Simulation summary

r2SCAN meta-GGA run on Ca₂Ti₃Ge₄ in P2₁/c, monoclinic finished: lowest energy among non-FM spin configurations, referenced to FM = 10 meV per magnetic atom
r2SCAN+rVV10 run on PaO(BO₃) in Pmma, orthorhombic, (100) surface plane finished: γ_surf = 0.9 J/m²
r2SCAN meta-GGA run on TaW₄C₅ in Amm2, orthorhombic finished: G = 258 GPa, Young's modulus = 631 GPa
r2SCAN+rVV10 run on PbHg₃In₂Te₈ in P4̄, tetragonal finished: cell volume per atom = 35 Å³/atom
r2SCAN meta-GGA run on ZrAl₂Si in Pmma, orthorhombic finished: ΔEf = -0.4 eV atom⁻¹
r2SCAN+U run on MnTa(PO₄)₃ in R3̄, rhombohedral finished: maximum local moment m_max = 2.58 μ_B, magnetic polarization J = 0.00 T, lowest energy among non-FM spin configurations, referenced to FM = -4 meV per magnetic atom
G0W0 with spin-orbit coupling run on Sc₇Ga(AsO₄)₈ in C2/m, monoclinic finished: computed VBM–CBM gap = 6.4 eV
r2SCAN meta-GGA run on LiTa₃Os₄ in Im3̄m, cubic finished: mass per unit volume = 17.91 g cm⁻³, E_hull (compound itself excluded from the hull) = 72 meV/atom, cohesive energy per atom = 7.57 eV atom⁻¹, DOS(EF) = 0.22 per eV per atom
r2SCANh run on SrSnO₃ in I4/mmm, tetragonal finished: ΔEf = -2.5 eV atom⁻¹
r2SCAN meta-GGA run on Ni₃Cu₆Ag₂Au₂Al₆ in Cmmm, orthorhombic finished: mass per unit volume = 8.77 g cm⁻³, E_hull (compound itself excluded from the hull) = 42 meV/atom, cohesive energy per atom = 4.07 eV atom⁻¹, DOS(EF) = 0.29 per eV per atom
r2SCAN meta-GGA run on SrCoGe₂(110) slab in Cmcm, orthorhombic finished: vacuum work function = 2.6 eV
r2SCAN+rVV10 run on Zn₂₆SnTe₂₇(011̄1) slab in P3m1, trigonal finished: γ_surf = 0.5 J/m²
r2SCAN+rVV10 run on Ni₃CoTe₈ in P3̄m1, trigonal finished: magnetic moment = 0.0 Bohr magnetons per atom
GGA-PBEsol run on Li₂Ti₉N₁₂ in C2/m, monoclinic finished: G = 99 GPa, Young's modulus = 245 GPa
RPA, on RPBE's structures run on Ta₂NbN₃(101̄1) slab in P6̄2m, hexagonal, sites: 2 finished: E_ads^RPA(CO) = -1.27 eV
r2SCAN meta-GGA run on Hf8N9 in Immm finished: cell volume per atom = 12 Å³/atom
r2SCAN+U run on ordered W₀.₅Mo₀.₅O₃ in R3, rhombohedral finished: ΔEf = -2.0 eV atom⁻¹
r2SCAN meta-GGA run on NiPd₃Si₄(016) slab in P2₁/m, monoclinic, spin polarisation off finished: vacuum work function = 4.7 eV
r2SCAN meta-GGA run on VP₂O₇ in P1̄, triclinic finished: mass per unit volume = 2.97 g cm⁻³, E_hull (compound itself excluded from the hull) = -9 meV/atom, cohesive energy per atom = 5.56 eV atom⁻¹
DD-r2SCANH with spin-orbit coupling run on HgCd3In5Ga3S16 in R3m finished: smallest vertical gap relative to the band gap Eg, both from DD-r2SCANH = 0.03 eV
r2SCAN+rVV10 run on Li₆MgTe₄ in P4₂/nmc, tetragonal finished: magnetic moment = 0.0 Bohr magnetons per atom
r2SCAN meta-GGA run on Re₉Al₈Si₁₀ in P4/nmm, tetragonal finished: ΔEf = -0.5 eV atom⁻¹
HSE06 hybrid DFT run on BiBO₃ in P2₁/c, monoclinic finished: computed VBM–CBM gap = 4.2 eV
r2SCAN meta-GGA run on W₃Si₄(112) slab in I4/mmm, tetragonal finished: vacuum work function = 4.2 eV